Q: What does HSE06 give for MgTiPdIn (P4mm, #99)?
A: The stiffness matrix element C33 is 101.3 GPa, the stiffness matrix element C44 is 46.35 GPa and the Voigt-Reuss-Hill Poisson ratio ν$_{VRH}$ is 0.304.

Q: What does r2SCAN+SOC give for neutral C$_{\mathrm{N}}$ (site 1 of 4) in Zr$_3$Nb$_2$CN$_4$ (Cm, #8) (30-atom supercell)?
A: The DOS near E$_F$ (about ±0.4 eV) is 0.341 states/eV per atom.

Task: estimate the LDA result for Cl$_{\mathrm{S}}$ (next to 1 Cu and 3 In) in CuInS$_2$ (copper indium sulfide) (R3m, #160) (1 in every 14 substituted) (remark: doubtful: it includes the strain energy of another functional's geometry).
Answer: energy of substitution 1.00 eV

Task: estimate the r2SCAN result for Co21Ga2B6 (Fm-3m).
Answer: heat of formation -0.13 eV atom⁻¹

Task: estimate the PBEsol result for Hf$_2$B$_3$ (Cmcm, #63).
Answer: heat of formation -0.96 eV atom⁻¹

Q: What does PBEsol give for CaLa$_2$Cu$_2$Al$_7$ (C2/m, #12)?
A: The DOS near E$_F$ (about ±0.4 eV) is 0.428 states/eV per atom.

Q: What does r2SCAN give for LaFe (R$\bar{3}$m, #166) (remark: doubtful: it relaxed to a cell whose proportions differ from the given one's by over 8%)?
A: The B$_0$ is 19 GPa.

Q: What does r2SCAN+SOC give for K$_{\mathrm{Ba}}$ in BaMgLa$_2$O$_5$ (Immm, #71) (1 in every 5 substituted)?
A: The energy of substitution is 4.03 eV.